According to r²SCAN+U+rVV10, FeCr2O10N [C2/m] has a ⟨μ_spin(Fe)⟩ including induced moments of 5 μ_B.
At the r²SCAN+U+rVV10 level, RbZnCrCl6 [P312] shows a ⟨μ_spin(Cr)⟩ including induced moments of 3 μ_B.
At the r²SCAN level, lanthanum silver fluoride (LaAg2F8) [I422] shows a ⟨μ_spin(Ag)⟩ including induced moments of 0.50 μ_B.
According to r²SCAN, NiSr2SbO6 [C2/m] has a ⟨μ_spin(Ni)⟩ including induced moments of 1 μ_B.
At the r²SCAN+rVV10 level, calcium silver chloride (Ca5AgCl12) [C2/m] shows a ⟨μ_spin(Ag)⟩ including induced moments of 1 μ_B.
According to r²SCAN, barium iron phosphide (BaFe2P2) [I4/mmm] has a ⟨μ_spin(Fe)⟩ including induced moments of 2.64 μ_B.
At the r²SCAN level, lanthanum iridium oxide (La2IrO6) [P21/c] shows a ⟨μ_spin(Ir)⟩ including induced moments of 3 μ_B.
According to r²SCAN+U, rubidium cerium cobalt oxide (Rb2CeCoO4) [I-4] has a ⟨μ_spin(Co)⟩ including induced moments of 3 μ_B.